Computed values

We ran r²SCAN on MgAg3Al2 (P4/mmm) and found that its resistivity × MFP, worst axis is 16.0 ×10⁻¹⁶ Ω m².
We ran r²SCAN on CuHo3S7Si (P63, No. 173) and found that its ab-plane effective electron mass is 0.87 mₑ and its c-axis electron effective mass is 0.72 mₑ.
When Rh2SbSc (I4/mmm, No. 139) is calculated with r²SCAN, the density of states at the Fermi level is 0.37 per eV per atom.
When Co2Ni2Pt5 (C2/m, No. 12) is calculated with r²SCAN, the net magnetization is 0.9 μ_B/atom.
We ran r²SCAN on Cl2IrTe (C2/m, No. 12) and found that its first-neighbor distance r(Ir–Cl) is 2.36 Å and its first-neighbor distance r(Ir–Te) is 2.59 Å.
When MoCl4 (P-31m) is calculated with HSE06, the calculated energy gap is 1.5 eV.
We ran r²SCAN on Co2InTi (P4/mmm, No. 123) and found that its Co 3d partial density of states at the Fermi level per eV per Co atom is 0.46, its Ti 3d partial density of states at the Fermi level per eV per Ti atom is 0.47, its In 5s partial density of states at the Fermi level per eV per In atom is 0.020 and its In 5p partial density of states at the Fermi level per eV per In atom is 0.30.
When Cs2F12KV3 (P-1, No. 2) is calculated with r2SCAN+U, the first-neighbor distance r(V–F) is 1.87 Å, the first-neighbor distance r(K–F) is 2.65 Å and the first-neighbor distance r(Cs–F) is 2.90 Å.
When MgRhSrZn2 (P4/mmm, No. 123) is calculated with r²SCAN, the CIELAB lightness L* is 69, the CIELAB a* is -6, the b* coordinate in CIELAB colour space is 4 and the chroma (C*ab) is 7.
We ran r2SCAN+rVV10 on Ge5Te6 (R-3m) and found that its CIELAB lightness L* is 85, its CIELAB a* is -3, its b* coordinate in CIELAB colour space is -1 and its chroma (C*ab) is 3.
When HoNi4Au (F-43m) is calculated with r²SCAN, the density of states at the Fermi level is 0.83 per eV per atom.
When Au2CaF8 (Pnnm, No. 58) is calculated with r²SCAN, the conduction-band density-of-states effective mass is 12 mₑ, the Nc at room temperature is 1e+21 cm⁻³, the energy of the next conduction band above the lowest one is 0.00 eV, the effective mass (holes) is 12 mₑ, the m*_DOS,h is 23 mₑ and the valence band effective density of states Nv at room temperature is 2.7e+21 cm⁻³.
We ran r²SCAN on CuP2YZn (P3m1, No. 156) and found that its EFG Vzz (Y) is 0.56 ×10²¹ V/m², its asymmetry parameter η of the Y EFG tensor is 0.00, its EFG Vzz (Cu) is 2.21 ×10²¹ V/m², its asymmetry parameter η of the Cu EFG tensor is 0.00, its Cu NQCC (absolute value) is 11.7 MHz and its highest Cu NQR frequency is 5.87 MHz.
When MgO6PtPu (P-31c, No. 163) is calculated with r²SCAN, the O 2p electron count per atom (filled states) is 4.7 and the centre of gravity of the occupied O 2p states with respect to the top of the valence band is -3.39 eV.
We ran r2SCAN+rVV10 on ordered Sn0.25Ge0.75Se (Pm, No. 6) and found that its elastic constant C44 is 17.6 GPa, its elastic constant C55 is 19.3 GPa, its elastic constant C66 is 38.0 GPa, its elastic constant C15 is -0.7 GPa, its elastic constant C25 is 0.5 GPa and its elastic constant C35 is 1.5 GPa.
When AuBr3Fr (I4/mmm, No. 139) is calculated with r2SCAN+rVV10 shifted to the HSE06 gap, the n(0) is 3.17, the high-frequency dielectric constant ε∞ is 10.1, the long-wavelength birefringence is 1.476, the birefringence at 589 nm is 1.020, the energy at which direct absorption first reaches 1 per micrometre is 0.89 eV and the calculated optical absorption onset relative to Eg is 0.04 eV.